Simulation summary

At the r²SCAN level, SnZrPb₂O₆ [No. 6] (ε_biax = +1.5% in the (001) plane) shows a maximum first-shell bond length around oxygen of 2.231 Å and a relative change in the (001) interplanar spacing of -1.115 %.

At the r²SCAN level, AuCu₃Pd [No. 8] (8 GPa) shows a V/N of 12.9 Å3/atom.